According to HSE06, trigonal Ca2GePd6 (P-3m1) has a calculated band gap of 0.0 eV.
At the HSE06 level, CdFeTeO6 (P42nm) shows a calculated band gap of 0.5 eV.
At the r2SCAN level, rhombohedral AuNiRh2Sc4 (R-3m) shows a mean Bader basin volume (Sc) of 10.5 Å³, a mean Bader basin volume (Ni) of 19.6 Å³, a mean Bader basin volume (Rh) of 24.7 Å³ and a mean Bader basin volume (Au) of 25.6 Å³.
At the r2SCAN level, tetragonal Al6WZr (P4/mmm) shows a nearest neighbours (Al–Al) of 2.73 Å, a nearest neighbours (W–Al) of 2.73 Å and a nearest neighbours (Zr–Al) of 2.73 Å.
At the r²SCAN+rVV10 level, Sn3Te2S (C2/c) shows an electrons per atom (filled shells, Sn 5s) of 1.9, a band centre from the Fermi level (filled shells, Sn 5s) of -6.58 eV, an electrons per atom (filled shells, Sn 5p) of 1.9, an electrons per atom (filled shells, Te 5s) of 1.8, a band centre from the Fermi level (filled shells, Te 5s) of -11.87 eV and an electrons per atom (filled shells, Te 5p) of 4.3.
At the HSE06 level, triclinic Cl4NaNi (P-1) shows a calculated band gap of 1.2 eV.
At the r2SCAN level, BaIrZn2Ge (P4/mmm) shows a colour CIELAB (L*) of 68, a colour CIELAB (a*) of 0.00, a colour CIELAB (b*) of -4 and a colour CIELAB (C*) of 4.
According to r2SCAN, tetragonal MgRh5Sc4 (P4/mmm) has a mean Bader basin volume (Sc) of 10.0 Å³, a mean Bader basin volume (Mg) of 5.4 Å³ and a mean Bader basin volume (Rh) of 23.3 Å³.
At the r2SCAN level, LaRh2Al9 (P6/mmm) shows a volume of 18 Å³/atom.
At the r2SCAN level, tetragonal Co3Fe (I4/mmm) shows a wavelength (dip in reflectance) of 400 nm and a reflectance (dip in reflectance) of 51 %.
Experiment gives BaBiO3 (C2/m) a bulk modulus of 157 GPa (high-pressure X-ray diffraction). At the r2SCAN level, monoclinic BaBiO3 (C2/m) shows a gap slope with pressure of 2.0 meV/GPa, a calculated gap slope with log volume of -0.24 eV, a calculated least direct gap slope with log volume of -1.31 eV and a hydrostatic bulk modulus of 118 GPa.
According to r²SCAN+rVV10, Yb4As3 (I-43d) has a states at the Fermi level per eV per atom of its element (Yb 5d) of 0.093, a states at the Fermi level per eV per atom of its element (Yb 4f) of 3.45, a states at the Fermi level per eV per atom of its element (As 4s) of 0.005 and a states at the Fermi level per eV per atom of its element (As 4p) of 0.095.
At the r²SCAN+rVV10 level, monoclinic Au3Bi2In2 (C2/m) shows a resistivity times mean free path along worst axis of 23.5 ×10⁻¹⁶ Ω m².
At the r²SCAN+rVV10 level, triclinic ordered ReSe0.5S1.5 (P-1) shows an elastic constant (C45) of -0.5 GPa, an elastic constant (C46) of 0.0 GPa and an elastic constant (C56) of 0.6 GPa.
According to r²SCAN+rVV10, BaSrS2 (P4/nmm) has a mean Bader charge (Ba) of 1.45 e, a mean Bader charge (Sr) of 1.54 e and a mean Bader charge (S) of -1.49 e.
At the r2SCAN level, orthorhombic EuSe3Zr (Pnma) shows a field gradient Vzz (Eu) of -3.46 ×10²¹ V/m², a field gradient's asymmetry (Eu) of 0.30, a quadrupole coupling size (Eu) of 75.5 MHz, a highest NQR line (Eu) of 22.3 MHz, a field gradient Vzz (Zr) of -3.71 ×10²¹ V/m² and a field gradient's asymmetry (Zr) of 0.39.